crystal; symmetry; functional; result
Be2ZnCdS4; Pc, No. 7; HSEsol; electron effective mass 0.30 m0
Mg2CdZnO4; R3m, No. 160; hybrid DFT (HSE06); calculated bandgap energy 3.12 eV
Eu2FeH6; Fm-3m, No. 225; PBEsol+U; atomic volume 10.6 Å3/atom
RuRh2In2Ga; I4/mmm, No. 139; HISS; "electronic density of states near the Fermi level (within about 0.4 eV) 0.184 states/eV per atom; energy relative to the composition-weighted average of RuRh2Ga3 and RuRh2In3 in their P4/mmm forms 43.07 meV/atom"